First-principles data

CsF9Hg3 in P6/mmm, no. 191 by DFT-r2SCAN → density of states at the Fermi energy including spin-orbit interaction 0.31 per eV per atom
Co4In5Pt in P4/mmm, no. 123 by DFT-r2SCAN → density of states at the Fermi energy including spin-orbit interaction 0.45 per eV per atom
Au3CuSi4Y2 in P-4m2, no. 115 by DFT-r2SCAN → density of states at the Fermi energy including spin-orbit interaction 0.25 per eV per atom
Pd4Pt5Zn4 in I4/m, no. 87 by DFT-r2SCAN → density of states at the Fermi energy including spin-orbit interaction 0.49 per eV per atom
CrIr4 in I4/m, no. 87 by DFT-r2SCAN → density of states at the Fermi energy including spin-orbit interaction 0.81 per eV per atom, cohesive energy including spin-orbit coupling 5.96 eV per atom
HfIn5Ru in P4/mmm, no. 123 by DFT-r2SCAN → density of states at the Fermi energy including spin-orbit interaction 0.42 per eV per atom
CoTaTi2 in P4/mmm, no. 123 by DFT-r2SCAN → density of states at the Fermi energy including spin-orbit interaction 0.82 per eV per atom, cohesive energy including spin-orbit coupling 5.53 eV per atom
NiInHfTe3 in P21/m by r2SCAN+rVV10 → density of states at the Fermi energy including spin-orbit interaction 0.41 per eV per atom
AlNiPdPt in I-4m2, no. 119 by DFT-r2SCAN → density of states at the Fermi energy including spin-orbit interaction 0.58 per eV per atom
Fe2NiPt in I4/mmm, no. 139 by DFT-r2SCAN → density of states at the Fermi energy including spin-orbit interaction 0.63 per eV per atom, cohesive energy including spin-orbit coupling 4.96 eV per atom
TaAl2 in Pnma by DFT-r2SCAN → density of states at the Fermi energy including spin-orbit interaction 0.41 per eV per atom, cohesive energy including spin-orbit coupling 5.21 eV per atom
BaAu2Ga5 in Immm by DFT-r2SCAN → density of states at the Fermi energy including spin-orbit interaction 0.30 per eV per atom
MnPd6Pt2 in C2/m, no. 12 by DFT-r2SCAN → density of states at the Fermi energy including spin-orbit interaction 1.35 per eV per atom
LaAgAu in Immm by DFT-r2SCAN → density of states at the Fermi energy including spin-orbit interaction 0.71 per eV per atom
ZrTiAuIn in P4mm by DFT-r2SCAN → density of states at the Fermi energy including spin-orbit interaction 0.73 per eV per atom
Cu3NpBr8 in R-3m by r2SCAN+rVV10 → density of states at the Fermi energy including spin-orbit interaction 0.65 per eV per atom
Ir4Si14Y5 in P21/c, no. 14 by DFT-r2SCAN → density of states at the Fermi energy including spin-orbit interaction 0.33 per eV per atom, cohesive energy including spin-orbit coupling 5.63 eV per atom
GeIr in P63/mmc, no. 194 by DFT-r2SCAN → density of states at the Fermi energy including spin-orbit interaction 0.37 per eV per atom
IrLa in Cmcm, no. 63 by DFT-r2SCAN → density of states at the Fermi energy including spin-orbit interaction 0.24 per eV per atom, cohesive energy including spin-orbit coupling 5.83 eV per atom
Ba6As2NTe in P21/c by r2SCAN+rVV10 → density of states at the Fermi energy including spin-orbit interaction 0.23 per eV per atom
FeIrNi2 in I-4m2, no. 119 by DFT-r2SCAN → density of states at the Fermi energy including spin-orbit interaction 0.81 per eV per atom, cohesive energy including spin-orbit coupling 5.11 eV per atom
As2MnNi7Te2 in I4/mmm, no. 139 by DFT-r2SCAN → density of states at the Fermi energy including spin-orbit interaction 0.48 per eV per atom
Sr2PdAu7 in P-4m2 by DFT-r2SCAN → density of states at the Fermi energy including spin-orbit interaction 0.21 per eV per atom
Rh5PtIn6 in Cmmm by DFT-r2SCAN → density of states at the Fermi energy including spin-orbit interaction 0.29 per eV per atom
CuRbScTe3 in Cmcm, no. 63 by r2SCAN+rVV10 → density of states at the Fermi energy including spin-orbit interaction 0.36 per eV per atom
CoCrIr2 in Amm2, no. 38 by DFT-r2SCAN → density of states at the Fermi energy including spin-orbit interaction 0.76 per eV per atom, cohesive energy including spin-orbit coupling 5.35 eV per atom
MoTa in P21/m, no. 11 by DFT-r2SCAN → density of states at the Fermi energy including spin-orbit interaction 0.54 per eV per atom
Ga5Pt3Si in C2/c, no. 15 by DFT-r2SCAN → density of states at the Fermi energy including spin-orbit interaction 0.37 per eV per atom
GeLaMg2Pt in I4mm, no. 107 by DFT-r2SCAN → density of states at the Fermi energy including spin-orbit interaction 0.36 per eV per atom
Cu2S5Sb2 in C2/m, no. 12 by r2SCAN+rVV10 → density of states at the Fermi energy including spin-orbit interaction 0.56 per eV per atom
Ba8Ga2Sn in C2/m by DFT-r2SCAN → density of states at the Fermi energy including spin-orbit interaction 0.43 per eV per atom
AgAu3Ga2 in C2/c, no. 15 by DFT-r2SCAN → density of states at the Fermi energy including spin-orbit interaction 0.28 per eV per atom